Calculated properties

O-site N dopant in low-density a-InGaZnO₄ (5.24 g/cc), O site originally coordinated by two Ga at 1.80 and 1.87 Å and one Zn at 1.95 Å by r2SCAN (remark: a learned potential made the glass; not checked against measurements, and a related check on crystals missed; the RPA puts such levels lower in energy; one site in one model) => E_CBM - E(+/−) 0.82 eV